Ti<sub>3</sub>VPd<sub>8</sub> intermetallic (space group No. 12); DFT (r2SCAN); DOS near E<sub>F</sub> (about ±0.4 eV) 0.631 states/eV per atom; spin polarisation in the vicinity of the Fermi level 2.23 %; maximum spin magnetic moment on a single atom 1.749 Bohr magnetons; mixing enthalpy with respect to Immm VPd<sub>2</sub> and Immm TiPd<sub>2</sub> -5.337 meV per atom
gadolinium orthoniobate (space group No. 13); DFT (PBEsol); net spin moment 1.17 μ_B/atom
D0c AlPt<sub>3</sub>, W substitutional on Al (W<sub>Al</sub>), 1 out of 8; hybrid DFT (HSE06); DOS near E<sub>F</sub> (about ±0.4 eV) 0.385 states/eV per atom
hexagonal K3Bi (space group P63/mmc), (0001) surface, 16.3 Å film; hybrid DFT (HSE06); calculated electronic band gap 0.60 eV